Computed values

Formula; Space group; Case; Method; Remark; Result
In2BiSb; P21/m, monoclinic; -; HSE06; doubtful; electronic density of states near the Fermi level (within about 0.2 eV) 0.169 states/eV per atom
NbTi2Si2C5; P3m1, trigonal; -; r2SCAN; -; "electronic density of states near the Fermi level (within about 0.2 eV) 0.381 states/eV per atom; GH 75.51 GPa; Young's modulus (Voigt–Reuss–Hill average) 199.9 GPa; single-crystal elastic constant C11 332.0 GPa; single-crystal elastic constant C12 117.8 GPa; single-crystal elastic constant C13 121.0 GPa"
Hf3ZrCN2; R3m; +1.5% uniaxial strain along [11-20]; LDA; -; electronic density of states near the Fermi level (within about 0.2 eV) 0.457 states/eV per atom
Sc2Fe2CoAl; C2/m; +2% biaxial strain in the (100) plane; PBEsol; -; "electronic density of states near the Fermi level (within about 0.2 eV) 0.799 states/eV per atom; electron spin polarization in an energy window around EF -13.62 %; largest local spin magnetic moment μ_spin 1.639 μB; strain energy 5.900 meV atom⁻¹; mean in-plane stress σ∥ (positive = tensile) 3.220 GPa"